Simulation summary

Within B2GP-PLYP-D3(BJ)//ωB97X-D3(BJ), the gas-phase dissociation GaBr2 → GaBr + Br (remark: not checked against measurements) is found to have a bond dissociation energy (BDE) at 0 K of 1.56 eV.

the first transition state in the aqueous cleavage of the Si-N bond of Si(NHSiH3)3-NH2 (a cluster model of silicon nitride) by H2PO4⁻ (3 further explicit waters, etchant at 1 mol/L, associative path; at this point: Si-O forms) was studied in ωB97M-V/SMD//B3LYP-D4, where its WBI of the Si–N bond to the leaving group equals 0.55, its intrinsic atomic orbital partial charge on the central silicon atom equals 1.72 e, its IAO atomic charge on the departing N atom equals -0.78 e and its WBI(Si–O, forming) equals 0.21.

VO(OiPr)3 adsorbed on α-cristobalite SiO2(101) with 4.9 single silanols per nm² (0.61 intact molecules per nm²) was studied in r2SCAN+rVV10 (remark: this method missed its lab check), where its adsorption energy (negative if bound) equals -1.36 eV.

Within hybrid DFT (HSE06), substitutional molybdenum in diamond cubic Si (#227) (energetically preferred configuration in each charge state) (remark: a charge isn't stable at this strain) is found to have an Ev-referenced 0/-1 charge-state transition energy at -2% biaxial strain in the (001) plane, most favourable orientation of 0.921 eV, an Ev-referenced 0/-1 charge-state transition energy at +2% biaxial strain in the (001) plane, most favourable orientation of 0.912 eV and a CTL (0/-1) from the valence band edge at +1% strain, [110] uniaxial loading, most favourable orientation of 1.056 eV.

Within ωB97M-V//PBE0-D3(BJ), gaseous FeCpI(CO)2 is found to have a ground-state 2S+1 of 1.

the InClI⁻ + Cl dissociation channel of isolated InCl₂I⁻ was studied in ωB97M-V//ωB97X-D3(BJ) (remark: not checked against measurements), where its 0 K dissociation energy equals 2.79 eV.

the AbA BcB CbC polytype of 3-layer WS₂ (stacking sequence read from the bottom up, capital letters denote anions) was studied in HSE06 on r2SCAN+rVV10 geometries (remark: not checked against measurements), where its fraction of the CBM state localized on layer 2 from the bottom equals 0.00 % and its fraction of the CBM state localized on layer 3 from the bottom equals 0.00 %.

Within r2SCAN+rVV10, calcium-doped tetragonal Hf₀.₅Zr₀.₅O₂ (space group P42/nmc) with Ca on 9.38% of its cation sites and compensating vacancies on 4.69% of its O sites (fully relaxed, single Zr₁₅Hf₁₄Ca₃O₆₁ SQS) (remark: the tetragonal cell is distorted, and is tetragonal only on average; nearer to cubic than to tetragonal) is found to have a mass density ρ of 7.687 g/cm3 and an effective polar phonon wavenumber of 281 cm-1.

Within PBE0-D3(BJ), gaseous MoCl4(NMe2) is found to have a r(Mo-Cl) between the central atom and the ligand of 2.306 angstrom, a r(Mo-N) between the central atom and the ligand of 1.850 angstrom, a q_IAO of the central Mo of 1.27 e and a QTAIM atomic charge q(Mo) at the central atom of 2.13 e.

A Ge atom (bonded to 1 B at 2.08 Å, 2 Si at 2.43 to 2.44 Å and 1 Ge at 2.45 Å; bonded to the added B; 2.0 Å into the Si0.5Ge0.5 from the interface) at a Si dangling bond (backed by two Si and one Ge, a centre of the Pb family) with B in place of the Si (charge 0; 1.2 Å into the Si0.5Ge0.5 from the interface) in a stack of SiO₂ on (001)-oriented Si₀.₅Ge₀.₅ strained to match the silicon lattice was studied in HSE06 ΔSCF (remark: atoms' shifts narrowly missed their lab check; one small model of the interface; the alloy is an ordered stand-in), where its Ge 2p XPS peak shift towards higher binding energy from the mean peak position inside defect-free Si₀.₅Ge₀.₅ equals -0.02 eV.

The band of the bend of OH bonded to two Al (the higher in wavenumber of 2 such; one mode per cell) at the reacting site before the step O-H* + SiH3(NSi2H6) → O-SiH3* + disilazane on hydroxyl-covered (0001) face of alpha-Al₂O₃ with 15.3 bridged OH groups/nm² (cell area 1.4 nm²) was studied in rev-vdW-DF2 (remark: not checked against measurements), where its absolute IR intensity A per cell (E-field perpendicular to the surface) equals 1.4 km/mol.

Pca2₁ HfO₂ ((111) film, -2% biaxial strain, homogeneous switching via the tetragonal phase) was studied in r2SCAN+rVV10 (remark: this method missed its lab check; real films switch at far lower fields), where its theoretical intrinsic coercivity from the steepest slope of the polarization-reversal path, forward equals 15.7 MV/cm and its homogeneous-switching coercive field from the path's steepest slope, backward equals 15.7 MV/cm.

Substitutional bromine in C (#227) (defects of charge +1 at 1 × 10²⁰ cm⁻³, no scattering by free electrons or holes) was studied in HSE06 (partly with r2SCAN force constants) + T-matrix and Boltzmann transport (remark: the same calculation in r2SCAN missed its lab check on dopants that give free carriers; from a small supercell, whose images affect the defect strongly; the force constants are rough), where its mean phonon-defect scattering rate τ⁻¹ at 4 THz from the force-constant perturbation VK alone equals 1.9 ns⁻¹, its mean phonon-defect scattering rate τ⁻¹ at 6 THz from the force-constant perturbation VK alone equals 13 ns⁻¹, its mean phonon-defect scattering rate τ⁻¹ at 8 THz from the force-constant perturbation VK alone equals 65 ns⁻¹, its mean phonon-defect scattering rate τ⁻¹ at 12 THz from the force-constant perturbation VK alone equals 270 ns⁻¹, its mean phonon-defect scattering rate τ⁻¹ at 16 THz from the force-constant perturbation VK alone equals 130 ns⁻¹ and its mean phonon-defect scattering rate τ⁻¹ at 24 THz from the force-constant perturbation VK alone equals 120 ns⁻¹.

Within r2SCAN + SOC + Boltzmann transport with a constant relaxation time, Mg4Rh7P6 (Im-3m) (r2SCAN structure) (remark: the same calculation in r2SCAN missed its lab check on Hall coefficients for a constant mean free path) is found to have an ordinary low-field Hall coefficient RH at 295 K (negative for electrons) of 12.4 ×10⁻¹⁰ m³/C.

Interstitial As in zinc-blende GaAs (F-43m) (in its lowest form at each charge) was studied in DFT (r2SCAN), where its lowest eigenvalue of the elastic dipole tensor in charge state +1, with the Fermi level at the VBM (positive for lattice expansion) equals 9.9 eV, its intermediate principal double-force moment of the defect (elastic dipole, positive = expansive), charge +1, Fermi level at the top of the valence band equals 10.8 eV and its maximum eigenvalue of the elastic dipole tensor Pij for q = +1 and EF = E_VBM (positive = expansive) equals 21.7 eV.

neutral Si–Ge bond hydrolysis in Si(OH)₃–GeH₃ (SiGe cluster model) in water (pure water, 3 explicit water molecules added, via the associative pathway) was studied in r2SCAN-D4/SMD//B3LYP-D4 (remark: this method missed its lab check; ωB97M-V's barriers for Ge and SiGe are far above those from measured etch rates), where its maximum Gibbs energy rise from the reactants or any minimum to a later transition state at 25 °C equals 69.3 kJ/mol and its log10 of the Eyring rate constant per bond (s⁻¹) in pure water at 25 °C equals 0.7.

Within r2SCAN + defect scattering theory, substitutional palladium on the silicon site in CoSi (#198) (remark: not checked against measurements; only the initial slope, as a whole at.% may add far less; may not be converged with the cell's size; it's magnetic in only some functionals) is found to have a Δρ0/c in the dilute limit of 1150 μΩ cm per at.%.

Within rev-vdW-DF2 on r2SCAN+rVV10 geometries, a single Ru adatom on free-standing monolayer h-BN with an H-terminated six-atom ring vacancy (6 rim atoms, one H each) (remark: the same calculation in r2SCAN+rVV10 missed its lab check; a lower site may be missing; the atom pulls one of the sheet's from its place; a lower state that displaces an atom of the sheet isn't counted) is found to have an E_bind at the most favourable binding site, free-atom reference, positive when bound of 2.19 eV and an energy change from an adatom on the pristine sheet to the most stable site of -1.04 eV.

Within HSE06 on r2SCAN geometries, a Ga atom (neighbours O at 1.85, 1.85 and 1.86 Å; nearest metal Zn at 3.05 Å; 1.82 Å from the defect) with the most spin in its sphere at an O vacancy (charge +1; the missing O was bonded to 1 In, 2 Ga and 1 Zn; nearest metals Ga at 1.8 Å, Zn at 2.3 Å, Ga at 2.4 Å, In at 2.5 Å and Ga at 3.6 Å) in amorphous 1:2:1 indium-gallium-zinc oxide (remark: not checked against measurements; a learned potential made the glass; this method's Ga and In couplings were 30 to 70% too small in two measured radicals; the isotropic part lacks core polarization; this form is never the stable one in HSE06) is found to have a ⁶⁹Ga isotropic hyperfine coupling constant of 2071 MHz, a smallest-magnitude principal value of the ⁶⁹Ga hyperfine tensor of 1998 MHz, a ⁶⁹Ga hyperfine tensor eigenvalue of second-largest magnitude of 1999 MHz and a ⁶⁹Ga hyperfine tensor eigenvalue of greatest magnitude of 2216 MHz.

the gas-phase reaction SnCl4 + HF → SnFCl3 + HCl was studied in r2SCAN-D4//PBE0-D3(BJ) (remark: not checked against measurements; the barrier from the reactants' complex may be much higher), where its enthalpy of activation, ΔH‡, at T = 298 K for a single step, with separated reactants as the zero of enthalpy equals 38.9 kJ/mol.

Within harmonic transition-state theory on r2SCAN+rVV10//rev-vdW-DF2, the reaction MoH2(Cp)* → MoH2* + (Cp)* on Si-terminated tetragonal MoSi2(112) (remark: the same calculation in rev-vdW-DF2 missed its lab check on barriers; the surface itself rearranges; a much lower path may exist; the saddle is mainly another motion than the bond's breaking) is found to have a log10 of the reverse reaction rate per site in s⁻¹ at unit coverages and 300 °C of 4.7.

a Si dangling bond backed by two O and one Si near the SiO₂/Si(001) interface (model 2) (0.9 Å into the amorphous SiO2 from interface 1, total charge 0, reaction: Si• + HCl → Si-Cl + H) was studied in DFT (r2SCAN) (remark: one path at one site in one model; a route with other bond changes is lower; not checked against measurements), where its transition-state energy, ETS, with the bare neutral dangling bond and HCl in the gas phase as the energy zero equals 0.48 eV.

An O atom (bonded to 1 In, 1 Ga and 1 Zn; 3.22 Å from the defect) at interstitial H (charge -1; as H on metal; nearest metals In at 1.8 Å, In at 2.8 Å, Ga at 3.0 Å, Zn at 3.2 Å and In at 3.3 Å) in amorphous InGaZnO4 of low density (5.24 g/cm³) was studied in HSE06 on r2SCAN geometries (remark: such values missed their lab check; a learned potential made the glass; usually not the lowest form at this charge; includes a lasting rearrangement of the glass), where its ¹⁷O QCC (C_Q) equals 5.86 MHz.

Within DFT-PBEsol, the Ruddlesden-Popper phase Sr₃Ti₂O₇ ((001) film clamped to the lattice of SrVO3, space group Ccce) (remark: not checked against measurements) is found to have a minimum Γ-point optical phonon wavenumber (24-atom cell, without LO/TO splitting) of 86 cm-1 and a frequency of the highest zone-center optical mode (24 atoms per cell, no LO/TO splitting) of 854 cm-1.